Q: What does rev-vdW-DF2 give for a 5-layer stack of WS2 in AbA BcB CaC AbA CaC stacking (registry given bottom first, anions in caps) (remark: not checked against measurements)?
A: The lattice constant set equal to that of the freestanding monolayer is 3.170 Å, the interlayer binding energy E<sub>b</sub> per interface is 22.55 meV/Å^2, the out-of-plane potential difference (top minus bottom, in vacuum) is -122.3 mV and the 2D electric polarization along the upward surface normal is -1.083 pC/m.

Task: estimate the r²SCAN+rVV10 result for the reaction Si-CH3 + HF → Si-F + CH4 of one molecule with one Si-CH3 bond in organosilicate glass (SiCOH) with two methyl groups to three Si (modelled as Si27C18O45H54) (lowest found in a search over such bonds) (remark: this method missed its lab check on reaction energies; the glass is a bond-switching model).
Answer: reaction energy (relative to the gas-phase molecule and pristine glass, by-product in the gas phase, negative if exothermic) -1.73 eV

Q: What does PBE0-D3(BJ) on r²SCAN+rVV10 geometries give for the reaction Si-Si + H2 → Si-H + H-Si of one molecule with one Si-Si bond in hydrogenated amorphous silicon, with 10% H (modelled as H12Si108) (at one 2.33 Å bond picked as typical, with the attacked Si bonded to 4 Si, and the leaving Si to 4 Si at angles of 89°, 111° and 134° to the bond) (remark: barely checked against measurements; a learned potential made the glass; other bonds change too; probably about 0.2 eV too low, to judge by coupled cluster on molecules)?
A: The E<sub>a</sub> (from the molecule's lowest state next to the bond) is 1.95 eV.

Q: What does transition-state theory on optB88-vdW//r²SCAN+rVV10 give for the reaction [CO2]H* + RuO4 → [CO2]ORuO2(OH)* at a full inhibitor layer of HCOOH (bound by HCOOH → CHO2* + ½ H2; 7.6 per nm²) on pristine Ru(0001) (A = 1.57 nm², P = 10 Pa) (remark: not checked against measurements; with estimated vibrations)?
A: The log10 of the site-normalized net reaction rate in s⁻¹ at 150 °C, with competing channels neglected is -0.3, the log10 of the site-normalized net reaction rate in s⁻¹ at 250 °C, with competing channels neglected is 0.7 and the log10 of the site-normalized net reaction rate in s⁻¹ at 350 °C, with competing channels neglected is 0.6.